The (11-20) surface of Na2ScO6I in R-3 (11.0 Å film) was studied in DFT (PBEsol), where its conduction band minimum below the vacuum level equals 5.3 eV. Within r2SCAN+D3(BJ)-ATM, a neutral missing sulfur atom (v_S) (site 2 of 3) in a sheet of PS3Zn (30 atoms/cell) (remark: doubtful) is found to have a conduction band minimum below the vacuum level of 3.7 eV. The (100) surface of YTaIr2Sb2 in Pmn21 (11.2 Å film) was studied in DFT-LDA, where its conduction band minimum below the vacuum level equals 4.0 eV. Within DFT (r2SCAN), the In2S (10-10) surface in P31m (5.7 Å thin film) is found to have a conduction band minimum below the vacuum level of 3.5 eV. the BaCaSn (001) surface in Pnma (19.1 Å thin film) was studied in HSE03, where its conduction band minimum below the vacuum level equals 1.9 eV. the As2AuLaZn (11-20) surface in P3m1 (8.6 Å thin film) was studied in r2SCAN+SOC, where its conduction band minimum below the vacuum level equals 3.2 eV. A nanosheet of InSbSe in Pm (1-layer) was studied in GAM (remark: doubtful), where its conduction band minimum below the vacuum level equals 3.7 eV. the GaKSe2 (001) surface in C2/c (16.1 Å thin film) was studied in HISS, where its conduction band minimum below the vacuum level equals 2.4 eV. the BiLa2N (100) surface in P4/nmm (7.2 Å thin film) was studied in BLYP, where its conduction band minimum below the vacuum level equals 2.1 eV. the BiCuSr (11-20) surface in R3m (6.9 Å thin film) was studied in DFT (r2SCAN), where its conduction band minimum below the vacuum level equals 3.5 eV. Within PBEsol+D3, the AgInSe2 (010) surface in Pna2_1 (12.8 Å thin film) is found to have a conduction band minimum below the vacuum level of 4.7 eV. A sheet of Li2H6PtO6 in P-3 (2 layers) was studied in r2SCAN+D3(BJ) (remark: doubtful: the cell isn't fully relaxed), where its conduction band minimum below the vacuum level equals 1.5 eV. The (110) surface of NaPSe3 in C2/m (12.0 Å film) was studied in revTPSS, where its conduction band minimum below the vacuum level equals 4.1 eV. the As2Mg2Sr (11-20) surface in P-3m1 (17.6 Å thin film) was studied in DFT (r2SCAN), where its conduction band minimum below the vacuum level equals 2.6 eV. the CrN3Sr2 (001) surface in P-1 (6.0 Å thin film) was studied in hybrid DFT (HSE06), where its conduction band minimum below the vacuum level equals 1.4 eV. Within BEEF-vdW, the AsCa2Cu2P (11-20) surface in P-6m2 (6.1 Å thin film) is found to have a conduction band minimum below the vacuum level of 4.1 eV.